Calculated properties

YInSc2Te2 [No. 99] by r²SCAN -> formation energy from the elements -0.70 eV/atom
CuBrCl [P21/m] by rVV10 -> formation energy from the elements -0.62 eV/atom
Co2Sn3Pb [No. 42] by r²SCAN -> formation energy from the elements 0.20 eV/atom
Cu2SbPS8 [No. 5] by DFT-LDA -> formation energy from the elements -0.09 eV/atom
VTi3Si2Ge2 [No. 6] by HSE (remark: doubtful: it includes the strain energy of another functional's geometry) -> formation energy from the elements -0.59 eV/atom
HfZrTiN3 [No. 156] by PET-OMat-S (machine-learned potential) -> formation energy from the elements -1.78 eV/atom
CdCu2O3 [Pmmn] by optB88-vdW -> formation energy from the elements -0.91 eV/atom
ZrSiNbN3 [No. 156] by r²SCAN -> formation energy from the elements -0.98 eV/atom